Computed values

1. the gas-phase dissociation SbCl2(NCO)⁻ → SbCl(NCO)⁻ + Cl: ωB97M-V//ωB97X-D3(BJ) (remark: not checked against measurements) energy of dissociation at 0 K 3.36 eV